amorphous ternary oxide containing indium and zinc in a mole ratio of 5 to 1, In atom (bonded to 5 O; 3.94 Å from the defect) at an O vacancy (charge +2; the missing O was bonded to 4 In; nearest metals In at 1.8 Å, In at 2.4 Å, In at 2.9 Å, In at 3.0 Å and Zn at 3.2 Å)
functional: r2SCAN
remark: such values missed their lab check, which had only other elements; a learned potential made the glass
quadrupole coupling C_Q of ¹¹⁵In: -273 MHz
field-gradient asymmetry η: 0.61

amorphous ternary oxide containing indium and zinc in a mole ratio of 2 to 1, In atom (bonded to 6 O; 3.66 Å from the defect) at interstitial H (charge -1; as H on metal; nearest metals Zn at 1.9 Å, In at 2.0 Å, Zn at 2.1 Å, Zn at 2.8 Å and In at 3.3 Å)
functional: LAK on r2SCAN geometries
remark: such values missed their lab check, which had only other elements; a learned potential made the glass; usually not the lowest form at this charge
quadrupole coupling C_Q of ¹¹⁵In: -265 MHz

amorphous ternary oxide containing indium and gallium in a mole ratio of 2 to 1, In atom (bonded to 6 O; 3.40 Å from the defect) at an O vacancy holding one H (charge -1; as H on metal; the missing O was bonded to 2 In and 1 Ga; nearest metals In at 1.9 Å, In at 2.0 Å, Ga at 2.8 Å, In at 3.4 Å and In at 3.4 Å)
functional: HSE06 on r2SCAN geometries
remark: such values missed their lab check, which had only other elements; a learned potential made the glass; it may ionize in a larger cell; metals trap two of the electrons, and in HSE06 such forms are almost never as stable as charge +1; includes a lasting rearrangement of the glass; the sign means little, as η is near 1
quadrupole coupling C_Q of ¹¹⁵In: -317 MHz

non-crystalline In–Ga–Zn oxide with [In]:[Ga]:[Zn] = 2:3:1, In atom (bonded to 5 O; 3.95 Å from the defect) at an O vacancy (charge 0; the missing O was bonded to 1 In and 2 Ga; nearest metals Ga at 1.7 Å, Ga at 1.8 Å, In at 2.6 Å, In at 3.2 Å and Zn at 3.5 Å)
functional: r2SCAN
remark: such values missed their lab check, which had only other elements; a learned potential made the glass
quadrupole coupling C_Q of ¹¹⁵In: -248 MHz
field-gradient asymmetry η: 0.75

non-crystalline In–Ga–Zn oxide with [In]:[Ga]:[Zn] = 3:2:1, In atom (bonded to 6 O; 3.84 Å from the defect) at an O vacancy holding one H (charge +1; as H on metal; the missing O was bonded to 1 Ga and 3 Zn; nearest metals Ga at 1.8 Å, Zn at 2.1 Å, Zn at 2.4 Å, Zn at 2.5 Å and In at 3.2 Å)
functional: r2SCAN
remark: such values missed their lab check, which had only other elements; a learned potential made the glass
quadrupole coupling C_Q of ¹¹⁵In: 260 MHz
field-gradient asymmetry η: 0.85

amorphous ternary oxide containing indium and gallium in a mole ratio of 3 to 1, In atom (bonded to 5 O; 2.79 Å from the defect) at an O vacancy (charge 0; the missing O was bonded to 3 In; nearest metals In at 1.6 Å, In at 2.2 Å, In at 2.6 Å, In at 2.8 Å and Ga at 3.0 Å)
functional: HSE06 on r2SCAN geometries
remark: such values missed their lab check, which had only other elements; a learned potential made the glass
quadrupole coupling C_Q of ¹¹⁵In: 208 MHz

non-crystalline In–Ga–Zn oxide with [In]:[Ga]:[Zn] = 10:1:1, In atom (bonded to 5 O and 1 H; to 5 O without the defect; 2.20 Å from the defect) at interstitial H (charge -1; as H on metal; nearest metals In at 1.9 Å, In at 2.2 Å, Ga at 2.9 Å, Zn at 2.9 Å and In at 3.1 Å)
functional: HSE06 on r2SCAN geometries
remark: such values missed their lab check, which had only other elements; a learned potential made the glass; usually not the lowest form at this charge
quadrupole coupling C_Q of ¹¹⁵In: -196 MHz